Calculated properties

TaAs (Fm-3m) / PBEsol / bulk modulus K: 170 GPa
Ta$_{2}$Pb intermetallic (I4/mmm, tetragonal) / r²SCAN / ΔE$_{f}$: 0.29 eV per atom
cadmium lead bromide (CdPb$_{2}$Br$_{6}$) (R$\bar{3}$m, rhombohedral) / r2SCAN+rVV10 / hole effective mass (harmonic mean over directions): 1.212 m₀
sodium gold carbide (NaAuC$_{2}$) (P4/mmm, tetragonal), +2% biaxial strain in the (001) plane, other dimensions held / HSE06 / theoretical smallest valence-to-conduction band gap at the same k-point: 2.284 eV / strain energy per atom: 2.187 meV atom⁻¹ / mean biaxial stress (tension positive): 0.889 GPa
rock-salt barium sulfide (Fm$\bar{3}$m, cubic) / LDA / G$_{H}$: 27.57 GPa / VRH-averaged elastic modulus E: 70.09 GPa / elastic modulus C$_{11}$: 116.8 GPa / elastic modulus C$_{12}$: 18.16 GPa / elastic modulus C$_{44}$: 18.29 GPa
Mg2NiS4 (Imma) / BEEF-vdW / near-Fermi-level density of states (DOS, window half-width ≈ 0.4 eV): 0.513 states/eV per atom
Ti$_{2}$PdNi$_{3}$Al$_{2}$ intermetallic (P3m1, trigonal) / r²SCAN / near-Fermi-level density of states (DOS, window half-width ≈ 0.2 eV): 0.660 states/eV per atom
ordered MnSe$_{0.5}$Te$_{0.5}$ (Pmmn, orthorhombic) / r²SCAN (remark: not the ground state) / density ρ: 5.739 g/cm³ / nearest-neighbor distance averaged over all atoms: 2.760 Å / cell parameter a: 3.990 Å / unit cell dimension b: 5.712 Å / c-axis length: 8.035 Å / average of the 6 shortest interatomic distances from the Mn site: 2.841 Å
lutetium bismuth oxide (LuBiO$_{2}$) (R$\bar{3}$m, rhombohedral), -1.5% uniaxial strain along [0001] / SevenNet-l3i5 (machine-learned potential) / strain energy per atom: 3.052 meV atom⁻¹ / uniaxial stress (+ tensile, − compressive): -3.742 GPa
monoclinic ferrocene (C$_{10}$H$_{10}$Fe) / evGW0@r2SCAN / theoretical smallest valence-to-conduction band gap at the same k-point: 5.258 eV
monoclinic barium bismuthate (C2/m, monoclinic), +1.5% biaxial strain in the (001) plane / r²SCAN / longest Ba–X distance (X = first-shell neighbor): 2.860 Å / perpendicular strain ε$_{⊥}$ along the (001) normal: -1.360 %
ordered Sr$_{2}$InZn$_{3}$Sn$_{1.5}$Ge$_{2.5}$ (Fmm2, orthorhombic), -0.75% biaxial strain in the (001) plane / HSE06 / mean atomic volume: 23.2 Å3/atom
Co$_{2}$PtPd intermetallic (P4/mmm, tetragonal), +0.5% uniaxial strain along [001] / PBEsol (remark: doubtful) / magnetocrystalline anisotropy energy E$_{MCA}$ (positive favors an easy axis): 0.355 meV atom⁻¹ / magnetocrystalline anisotropy constant K (K > 0 for an easy axis): 4.430 MJ/m³
BaIr2Ga5 (Immm) / PBEsol / ΔE$_{f}$: -0.50 eV per atom
cadmium zirconium carbide (CdZr$_{3}$C$_{2}$) (P6$_{3}$/mmc, hexagonal) / r²SCAN / near-Fermi-level density of states (DOS, window half-width ≈ 0.4 eV): 0.440 states/eV per atom
corundum-type vanadium sesquioxide / r²SCAN / cell parameter a: 4.981 Å / c-axis length: 14.04 Å / density ρ: 4.950 g/cm³ / nearest-neighbor distance averaged over all atoms: 1.974 Å / d$_{min}$(O–first shell): 1.974 Å / longest O–X distance (X = first-shell neighbor): 2.068 Å; vs experiment: a = 4.952, c = 14.005 Å (corundum, 298 K), density = 4.87 g/cm³ (corundum, given as specific gravity)